CaTaO2N in P2_12_12_1 | HSE06+D3 | E_form -2.6 eV per atom
Al24Ge5TcO48 in P2/m | PBE0 (remark: the magnetic order is undecided) | largest local moment 1.70 μ_B | μ0M 0.05 T
Ac4SbSi2O8Br in P21/m, (100) surface | band alignment in G0W0 (on r2SCAN's bands) | G0W0 ionization potential of the most stable surface 4.79 eV | G0W0 electron affinity 1.24 eV
PbGe7O16 in C2, no spin | HSE | average volume per atom 16 Å³/atom
ZrSiO(110) slab in Cmcm | r²SCAN | specific surface energy 1.1 J m-2
CaPdCu4 in F-43m, (211) surface | r²SCAN | specific surface energy 1.4 J m-2
Ti2V10W3Ag5 in P4/mmm, (001) surface, slab: large | learned potential, on a structure that it relaxed and DFT didn't | O adsorption energy from a machine-learned potential (geometry optimized with that potential, not DFT) 1.79 eV
Ho3Ni6Ge2 in Im-3m, compare: mixture | PBEsol against the same mixture | E(compound) − E(competing-phase mixture) in PBEsol 5 meV/atom
Ir2In2Sn(102) slab in Pcca | r²SCAN | electron work function 4.2 eV
Zn4SeS3 in P-43m | HSE | computed smallest valence-to-conduction band separation at the same k-point 3.08 eV | bandgap calculated with spin–orbit coupling (SOC) 3.02 eV
Cs8Li5Cu3Te8 in Pm | HSE06+D3 | computed band-gap energy 2.3 eV
LiHf4Ta14Re16Bi4 in P4/mmm | r²SCAN | density 16.44 g/cm^3 | energy above the convex hull of competing phases 25 meV/atom | cohesive energy 7.31 eV per atom | DOS at the Fermi level 0.32 per eV per atom
In4SbAsP2 in I-4 | r2SCAN+rVV10 | average volume per atom 28 Å³/atom
V7Ir in I4/mmm, (114) surface | r²SCAN | electron work function 4.8 eV
Li2BeO2 in P2_1/c | an optimally tuned hybrid (PBE-based) | computed difference between the minimum direct gap and the fundamental gap with the optimally tuned hybrid functional 0.00 eV | SR exact-exchange weight from optimal tuning 35.5 % | ⟨r²⟩ − ⟨r⟩² of the Wannier function used for tuning 0.87 Å²
Cd4TeSeS2 in I-42m | G0W0 with spin-orbit coupling | computed band-gap energy 1.7 eV
La6Zn4O13 in Cm | r2SCAN+U | E_form -3.0 eV per atom
AlAsO4 in I4_1md | r2SCAN+rVV10 | shear modulus G 153 GPa | elastic modulus (E) 379 GPa
Ti5TaAlSnO(010) slab in Pmn2_1 | r²SCAN | specific surface energy 1.8 J m-2
TeF6 in R-3 | optB86b-vdW | average volume per atom 15 Å³/atom
CsLa2SbTe2 in P-3m1 | r2SCAN+rVV10 | net magnetization 0.0 μB/atom
Nd4PoTe5 in Pmc2_1 | r2SCAN+rVV10 (remark: 4f moments left out) | net magnetization 0.0 μB/atom
KNa3GeNb2TeO12 in C2/m | GGA-PBEsol | net magnetization 0.0 μB/atom
Mg2In3 in Cmmm | r2SCAN+rVV10 | density 5.64 g/cm^3 | energy above the convex hull of competing phases -3 meV/atom | cohesive energy 2.43 eV per atom | DOS at the Fermi level 0.35 per eV per atom